Computed values

Sn2SSe in P4/mmm, on the lattice of Pb2SSe by DFT-LDA → shear modulus (Hill average) 29.60 GPa, Young's modulus (Hill average) 72.76 GPa, elastic constant C11 81.95 GPa, elastic constant C12 41.78 GPa, elastic constant C13 10.16 GPa, elastic constant C33 114.9 GPa